Calculated properties

| compound | symmetry | theory | formation energy per atom [eV per atom] |
|---|---|---|---|
| O7V3Zn | Pnma | r²SCANh | -2.50 |
| ordered Hf1.5Zr0.5N | Pm | DFT (r2SCAN) | -1.36 |